Computed values

compound	symmetry	method	calculated density [g cm⁻³]	energy relative to competing phases [meV/atom]	cohesive energy (E_coh) [eV per atom]	DOS(EF) [per eV per atom]
Cu₅Sb₃Th	P4/nmm, #129	r2SCAN+rVV10	9.27	208	4.05	0.33